Computed values

Within r²SCAN, TiMnRuRh (space group F4̄3m) is found to have an interband contribution to ε_2 at 3 eV of 28 and an interband contribution to ε_2 at 5 eV of 9.8.
Within r²SCAN, Sc₃C₂ (space group R3̄c) is found to have an interband contribution to ε_2 at 3 eV of 8.8 and an interband contribution to ε_2 at 5 eV of 7.6.
Ni₂ZnIn₂ (space group P3̄m1) was studied in r²SCAN, where its interband contribution to ε_2 at 0.5 eV equals 32, its interband contribution to ε_2 at 0.75 eV equals 13, its interband contribution to ε_2 at 1 eV equals 11, its interband contribution to ε_2 at 1.25 eV equals 18, its interband contribution to ε_2 at 1.5 eV equals 14 and its interband contribution to ε_2 at 2 eV equals 15.
Within r²SCAN, LaPd5Au2 (space group I4/mmm) is found to have an interband contribution to ε_2 at 3 eV of 13 and an interband contribution to ε_2 at 5 eV of 8.4.
Within r²SCAN, YZr₂Ga₄ (space group I4/mmm) is found to have an interband contribution to ε_2 at 0.5 eV of 48, an interband contribution to ε_2 at 0.75 eV of 36, an interband contribution to ε_2 at 1 eV of 21, an interband contribution to ε_2 at 1.25 eV of 22, an interband contribution to ε_2 at 1.5 eV of 19 and an interband contribution to ε_2 at 2 eV of 15.
AgPdPt2O6 (space group Cmmm) was studied in r²SCAN, where its interband contribution to ε_2 at 0.5 eV equals 4.3, its interband contribution to ε_2 at 0.75 eV equals 5.4, its interband contribution to ε_2 at 1 eV equals 2.7, its interband contribution to ε_2 at 1.25 eV equals 2.4, its interband contribution to ε_2 at 1.5 eV equals 1.6 and its interband contribution to ε_2 at 2 eV equals 9.9.
Er₂Ni₂Sn (space group P4/mbm) was studied in r²SCAN, where its interband contribution to ε_2 at 3 eV equals 13 and its interband contribution to ε_2 at 5 eV equals 7.1.
Ca₄C₃S (space group P1) was studied in r²SCAN, where its interband contribution to ε_2 at 3 eV equals 6.7 and its interband contribution to ε_2 at 5 eV equals 3.8.